First-principles data

crystal & symmetry & case & functional & result \\
\hline
n-butane (C$_4$H$_{10}$) & - & external pressure of 4 GPa & r2SCAN+D3(BJ) & calculated VBM–CBM gap 8.12 eV \\
PtWSe4 & C2/m & - & r2SCAN+rVV10 & volume per atom 22.5 Å^3/atom \\